Calculated properties

cubic MgB₁₂ (Fm3̄m, #225) / r²SCAN / shear modulus of elasticity 178 GPa / Young's modulus 416 GPa
orthorhombic NbScP (Pnma, #62) / LDA / shear modulus of elasticity 97 GPa / Young's modulus 243 GPa